First-principles data

reaction Al(Me-amd)(CH3)* → Al(CH3)* + Me-amd* on Al-terminated RuAl(100), Me-amd: N,N'-dimethylacetamidinate
functional: RPBE//rev-vdW-DF2
Ea from the adsorbed reactant: 0.45 eV

tungsten (W) in Pm-3n, vacancy-mediated migration of Co, substitutional on the W site, paired with V_W
functional: RPBE on r2SCAN geometries
m_Co, lowest-energy state: 0.65 μB